First-principles data

CdMg2S3 (P-3m1) by r²SCAN -> calculated density 3.85 g/cm3, formation energy with respect to competing phases 44 meV/atom, cohesive energy Ec 3.56 eV/atom
Mg7O15V8 (Immm) by r²SCAN -> maximum atomic magnetic moment μ_max 2.12 μ_B, magnetization 0.00 T, energy gain of the FM state over the most stable alternative spin configuration -312 meV per magnetic atom
YCd2AsSe2 (P-3m1) by an optimally tuned hybrid with spin-orbit coupling -> computed electronic band gap 0.56 eV
Gd12Al16Hf3O48 (R-3) by HSE -> computed electronic band gap 5.47 eV
BaY2Te4 (Pnma), neutral Y vacancy, Y-rich by r2SCAN+rVV10 -> E_f 6.67 eV
GaNi5Rh2 (P4/mmm) by r²SCAN -> maximum atomic magnetic moment μ_max 0.95 μ_B, magnetization 0.59 T, magnitude of the spin polarisation P at the Fermi energy 45 %, energy gain of the FM state over the most stable alternative spin configuration 18 meV per magnetic atom
As4Cs3Ga6Ge7 (F-43m) by r2SCAN+rVV10 -> calculated density 5.52 g/cm3, formation energy with respect to competing phases 49 meV/atom, cohesive energy Ec 3.33 eV/atom, density of states at the Fermi energy 0.10 per eV per atom
Rb4S7Sc14Se14 (R3) by r²SCAN -> modulus of rigidity 22 GPa, E-modulus 56 GPa
HfN2Ta (P4/mmm) by r²SCAN -> calculated density 14.52 g/cm3, formation energy with respect to competing phases 221 meV/atom, cohesive energy Ec 7.39 eV/atom, density of states at the Fermi energy 0.38 per eV per atom
FeGe (Immm), dilute As solute by r²SCAN -> arsenic heat of solution -0.37 eV, ΔH_sol(As) at saturation -0.22 eV, volume change per As solute atom 0.4 Å^3, heat of solution at saturation minus that from the element 0.15 eV
Mn7Pt24Th (P4/mmm) by r²SCAN -> ΔHf -0.48 eV/atom
Ga2GeLi2O8Ti(110) slab (P222_1) by r²SCAN -> VBM depth below vacuum 6.68 eV
Mg2S2TeZn (Cmc2_1) by HSE -> computed electronic band gap 3.50 eV
Na3Nb2O4 (P-3m1) by r2SCAN+rVV10 -> atomic volume 12.4 Å3/atom
O3Sn2 (R3m) by HSE -> magnetization M 0.00 μB per atom
AsGa2Ge2Te (R3m), V(Ge)× center, Ge-rich by r2SCAN+rVV10 -> E_f 1.89 eV